First-principles data

With PBE+D3(BJ), we obtain for ZrBr3 (zirconium(III) bromide) [P6_3/mcm] a cell parameter a of 6.718 Å and a cell length c of 6.176 Å. When it is measured, a = 6.75, c = 6.31 Å (hexagonal, X-ray powder diffraction).

Calculations on S substituting for N (next to 1 Ge and 2 Si) in Ge3Si3N8 [P-6] (1 in 24) with DFT (PBE) yield a cell parameter a of 7.948 Å, a cell length c of 3.062 Å, an average distance from the impurity site to the 3 nearest atoms of 2.266 Å and a relative change in mean atomic volume of 3.282 %.